At the HSE06 hybrid DFT level, the Be(C)-Al(C) associate in cubic C in Fd-3m (charge 0, spin 1/2, about Cs symmetry, nucleus: Be with 6 C at 1.63 to 1.89 Å and 1 Al at 1.94 Å, part of the defect, 3.4 Å from the atom with the most spin) shows an isotropic ⁹Be HFCC a_iso of 0.69 MHz, a ⁹Be anisotropic hyperfine parameter b (A∥ = a + 2b) of -0.30 MHz, a C_Q(⁹Be) of 1.55 MHz, an EFG asymmetry parameter η of 0.17, a Voronoi spin population of the atom of 0.008 electrons and a net p-electron spin within the atom's projector augmented-wave sphere of 0.008 electrons.
According to DD-PBE0 on HSE06 geometries, the Be(Ga)-Be(Ga) associate in wurtzite GaN in P63mc (charge -1, spin 1/2, about Cs symmetry, nucleus: Be with 3 N at 1.70 to 1.72 Å, part of the defect, 2.71 Å from the atom with the most spin) has an isotropic ⁹Be HFCC a_iso of 1.15 MHz, a ⁹Be anisotropic hyperfine parameter b (A∥ = a + 2b) of -0.59 MHz, a C_Q(⁹Be) of 2.11 MHz and a Voronoi spin population of the atom of 0.011 electrons.